Simulation summary

Ta<sub>2</sub>TiNb<sub>3</sub> [R-3m, no. 166] by mBEEF → volume 17.7 Å³/atom
Ba<sub>2</sub>AlVO<sub>6</sub> [Fm-3m, no. 225] by PET-MAD-S 1.6 (machine-learned potential) → min. optical phonon freq. at Γ (imag. as negative) 147.9 cm^-1
bcc Mo, uniaxially strained by +1.5% along [001] by r²SCAN → theoretical density 10.11 g/cc, mean nearest-neighbor separation 2.736 Å, shortest center-to-vertex distance in the Mo coordination polyhedron 2.736 Å, d<sub>max</sub> from Mo to its first coordination shell 2.736 Å, average strain perpendicular to the loading direction -0.357 % [expt.: unstrained Mo (bc cubic, Im-3m): density 10.2 g/cm³ (293 K)]
Ca<sub>4</sub>PBiBrCl [P2/m, no. 10] by SevenNet-0+D3(BJ) (machine-learned potential) → formation enthalpy -1.54 eV atom⁻¹
Ru<sub>3</sub>Ni<sub>2</sub> [Cmmm, no. 65] by PBEsol (remark: without LO-TO splitting) → highest phonon wavenumber at q = 0 (without LO–TO splitting) 332 cm^-1
BaCuAg [Amm2, no. 38] by HSE06 → computed energy gap 0.00 eV
ordered Ge<sub>0.25</sub>Si<sub>0.75</sub> [Pmn2<sub>1</sub>, no. 31] by PET-OMAD-S (machine-learned potential) → isotropic average of the lattice thermal conductivity tensor at 300 K 47.73 W m-1 K-1, lattice thermal conductivity (κ<sub>xx</sub> + κ<sub>yy</sub> + κ<sub>zz</sub>)/3 at 300 K with one isotope per element 51.86 W m-1 K-1 [expt.: Ge0.25Si0.75 (alloy, amorphous): thermal conductivity 0.76 W/(m K) (298 K, sputtered film, out-of-plane)]
Ag<sub>2</sub>CdGeSe<sub>3</sub>Te [Cm, no. 8], under biaxial strain of -0.8% in the (010) plane by vdW-DF2 (remark: without LO-TO splitting) → highest phonon wavenumber at q = 0 (without LO–TO splitting) 216 cm^-1
ordered Ga<sub>0.5</sub>In<sub>0.5</sub>P [C2/m, no. 12] by r²SCAN → theoretical density 4.446 g/cc, mean nearest-neighbor separation 2.333 Å, lattice parameter along the a axis 13.54 Å, b 3.979 Å, lattice parameter c 6.933 Å, lattice parameter β (conventional cell) 99.61 deg
Cd<sub>6</sub>TeS<sub>5</sub> [Cm, no. 8] by HSE06+D3(BJ) → formation enthalpy -0.62 eV atom⁻¹
NbGaN<sub>2</sub> [P3m1, no. 156] by PET-MAD-S 1.6 (machine-learned potential) → isotropic shear modulus μ (Hill approximation) 83.66 GPa, isotropic Young's modulus in the Voigt–Reuss–Hill (VRH) scheme 222.0 GPa, elastic modulus C<sub>11</sub> 330.5 GPa, elastic modulus C<sub>12</sub> 148.1 GPa, elastic modulus C<sub>13</sub> 135.1 GPa, elastic modulus C<sub>33</sub> 438.4 GPa
NbMoSe3Te [P3m1] by rVV10 → electronic DOS in a window of about ±0.2 eV centered on the Fermi energy 0.562 states/eV per atom, isotropic shear modulus μ (Hill approximation) 24.11 GPa, isotropic Young's modulus in the Voigt–Reuss–Hill (VRH) scheme 61.62 GPa, elastic modulus C<sub>11</sub> 133.8 GPa, elastic modulus C<sub>12</sub> 39.31 GPa, elastic modulus C<sub>13</sub> 15.22 GPa
MgTi<sub>2</sub>Pt<sub>2</sub> [Immm, no. 71] by r²SCAN → net spin moment 0.27 μB per atom
ErMo<sub>5</sub> [P4/mmm, no. 123] by PET-OMat-S (machine-learned potential) → B<sub>0</sub> 163 GPa
L12-ordered Au<sub>3</sub>Cu, under uniaxial strain of -4.5% in the [111] direction, other dimensions fixed by PET-OMAD-S (machine-learned potential) (remark: without LO-TO splitting) → highest phonon wavenumber at q = 0 (without LO–TO splitting) 194 cm^-1
Zr<sub>2</sub>FeIn [P4/mmm, no. 123] by PBEsol → formation enthalpy -0.26 eV atom⁻¹
ZnSiN<sub>2</sub> [R3m, no. 160], under 15 GPa by SevenNet-l3i5+D3(BJ) (machine-learned potential) → volume 9.8 Å³/atom
EuAgSeF [P4/nmm], +1% uniaxial strain along [110] by HSE06 → maximum site-projected spin moment 6.875 μB, ΔE vs. the undeformed cell 0.400 meV atom⁻¹, σ (uniaxial, tension positive) 0.631 GPa
Ti<sub>2</sub>VB<sub>6</sub> [P6/mmm, no. 191] by optB88-vdW → electronic DOS in a window of about ±0.2 eV centered on the Fermi energy 0.279 states/eV per atom
CsRb<sub>2</sub>ReO<sub>4</sub> [I-4, no. 82], under biaxial strain of +1.6% in the (001) plane by r²SCAN (remark: without LO-TO splitting) → highest phonon wavenumber at q = 0 (without LO–TO splitting) 850 cm^-1
cubic antiperovskite AuCa₃N, under uniaxial strain of +1.2% in the [001] direction by HSE06 → electronic DOS in a window of about ±0.2 eV centered on the Fermi energy 0.441 states/eV per atom, ΔE vs. the undeformed cell 0.900 meV atom⁻¹, σ (uniaxial, tension positive) 1.068 GPa
Ru<sub>3</sub>CN<sub>2</sub> [Amm2, no. 38], constrained to the Ta<sub>3</sub>CN<sub>2</sub> lattice by r²SCAN (remark: without LO-TO splitting) → highest phonon wavenumber at q = 0 (without LO–TO splitting) 664 cm^-1
BaSrPt<sub>2</sub>Ga<sub>2</sub> [P-3m1, no. 164] by r²SCAN → electronic DOS in a window of about ±0.2 eV centered on the Fermi energy 0.580 states/eV per atom, directionally averaged bare plasma frequency 4.537 eV, unscreened plasma energy in the basal plane 5.228 eV, ħω_p,c 2.662 eV, ⟨ρλ⟩ (orientational average) 16.37 10⁻¹⁶ Ω m², in-plane ρ<sub>0</sub> × λ (⊥ c) 13.08 10⁻¹⁶ Ω m²
ordered Cd<sub>0.25</sub>Mg<sub>0.75</sub>Se [R-3m, no. 166] by r²SCAN → theoretical density 4.918 g/cc, mean nearest-neighbor separation 2.755 Å, lattice parameter along the a axis 3.910 Å, lattice parameter c 38.35 Å, average Se-site bond length (6 nearest neighbors) 2.766 Å
AgBrCl [P2/m, no. 10] by OFR2 → electronic DOS in a window of about ±0.4 eV centered on the Fermi energy 0.679 states/eV per atom
chalcopyrite AgInTe<sub>2</sub> by PBEsol+D3(BJ) → formation enthalpy -0.12 eV atom⁻¹ [expt.: formation enthalpy -123 kJ/mol]
LaIrZn [P-6m2, no. 187] by rev-vdW-DF2 → min. optical phonon freq. at Γ (imag. as negative) 58.92 cm^-1
Ga2AlP2Sb [I-4m2] by r²SCAN → hole effective mass m<sub>h</sub>* harmonically averaged over directions 0.202 m_0
SnC [P4<sub>2</sub>/mnm, no. 136], uniaxially strained by +0.5% along [001] by r2SCANh → computed energy gap 1.76 eV
Sc4TiVNi6 [C2/m], at 10 GPa by r2SCAN+rVV10 → volume 13.7 Å³/atom
AgCuHfSe3 [Cmcm] by r2SCAN-L → hole effective mass m<sub>h</sub>* harmonically averaged over directions 0.414 m_0
MgCN<sub>2</sub> [P6<sub>3</sub>/mmc, no. 194], uniaxially strained by -2.4% along [1-100] by PBEsol → volume 10.7 Å³/atom